Calculated properties

When perovskite-type LaRh3B is calculated with DFT-r2SCAN (remark: the magnetic order is undecided), the net magnetic moment is 0.11 μB/atom.
We ran DFT-r2SCAN on rhombohedral RbNaB2O4 (R32) and found that its density is 2.86 g/cm³, its energy above competing phases is 64 meV/atom and its cohesive energy is 5.57 eV/atom.
When WS2–WSe2 mixed crystal with 17% WSe2 and Nb impurities at a density of 10^20.7 cm⁻³ (growth conditions: 1000 °C, anion share 0.9) is calculated with VASP (PBEsol with hybrid band edges), the log10 of the holes per cm³ is 20.70 and the supersaturation is 0.128 eV.
We ran r2SCAN+U on LiCrGeO4 (P2/m) and found that its density is 5.23 g/cm³ and its energy above competing phases is 150 meV/atom. In experiments on LiCrGeO4 (spinel, Fd-3m), the density is 4.72 g/cm³ (X-ray density).
When trigonal EuZn2Sb2 (P-3m1) is calculated with r2SCAN+rVV10, the formation energy is -0.59 eV/atom.
We ran r2SCAN+rVV10 on monoclinic MnOCl (manganese(III) oxychloride) (P21/m) and found that its volume is 16.4 Å³/atom.
When Sb-doped Cu (dilute limit, −1.5 GPa, 320 °C) is calculated with DFT-PBEsol (remark: positive pressure is hydrostatic tension), the exchange barrier is 0.459 eV, the solute's relaxation volume is 10.9 Å³ and the attempt frequency is 3.22 THz.
We ran HSE06, with the vacuum from r2SCAN on the (110) surface of InAlSiSe4 (I222) and found that its ionisation energy by HSE06 at the most stable face is 5.63 eV and its electron affinity by HSE06 is 2.64 eV.
When Heusler Co2ZrSn (Fm-3m) (pair: Sn Zr) is calculated with PET-OMATPES, in a cluster expansion on structures that the potential relaxed and DFT didn't, the share of antisites at 1000 K by a learned potential's cluster expansion is 0.0 % and the ordering energy by a learned potential's cluster expansion is 227 meV per atom.
We ran DFT-r2SCAN on orthorhombic TaNi6Sn (Pmm2) and found that its volume is 12.2 Å³/atom.
When tetragonal TlSbO2 (I-4) is calculated with r2SCAN+rVV10, the net magnetic moment is 0.00 μB/atom.
We ran DFT-r2SCAN on TiRe4OsN2 (P-3m1) and found that its volume is 12.1 Å³/atom.